Calculated properties

Compound, Symmetry, Method, Formation energy per atom [eV atom⁻¹]
monoclinic Ag2Zn2Al3, "P21/c, monoclinic", r2SCAN, 0.07
tetragonal W3Al4, "I4/mmm, tetragonal", r2SCAN, -0.05
monoclinic KRe7O17(PO4)2, "Cm, monoclinic", r2SCAN, -1.91
trigonal CaI2·6H2O, "P321, trigonal", r²SCAN+rVV10, -1.21
Ni2In-type Co2Ge, -, r2SCAN, 0.07
CaPd4Zn2, Fmmm, r2SCAN, -0.55
YSbSe, I4/mmm, r²SCAN+rVV10, -1.54
monoclinic NaBBr3, "P21/c, monoclinic", r²SCAN+rVV10, -1.00
tetragonal Rb4Mn3Cl10, "I4/mmm, tetragonal", r²SCAN+U+rVV10, -1.98
tetragonal MgHfZr, "I4mm, tetragonal", r2SCAN, 0.01
triclinic C28H22Cl4N2Pt, "P-1, triclinic", r²SCAN+rVV10, -0.03
triclinic C17H16N2O4S, "P-1, triclinic", r²SCAN+rVV10, -0.23
AgMnAuO4, Imma, r²SCAN+U, -0.84
orthorhombic Sr2Pd2Sb3, "Cmcm, orthorhombic", r²SCAN+rVV10, -0.85
cubic Cs2PCl7, "Fm-3m, cubic", r²SCAN+rVV10, -1.42
monoclinic Tl3Y2AcTe6, "C2/m, monoclinic", r²SCAN+rVV10, -1.26
orthorhombic La(SeO3)Cl, "Pnma, orthorhombic", r2SCAN, -2.21
tetragonal YZr4Co5, "P4/mmm, tetragonal", r2SCAN, -0.28
MgVRh4Ga2, P4/mmm, r2SCAN, -0.70
hexagonal Ta4SnC2P, "P-6m2, hexagonal", r2SCAN, -0.61
monoclinic Cs3VO3Se, "P21/m, monoclinic", r²SCAN+rVV10, -2.20
triclinic C11H9NO2, "P-1, triclinic", r²SCAN+rVV10, -0.15
monoclinic Tl2CdNp3O12, "C2/m, monoclinic", r²SCAN+U, -2.18
monoclinic BaInF5, "C2/c, monoclinic", r2SCAN, -3.38